According to r2SCAN, monoclinic SrCa14Eu(O2)16 in Cm, no. 8 has a cell volume per atom of 12 Å^3/atom.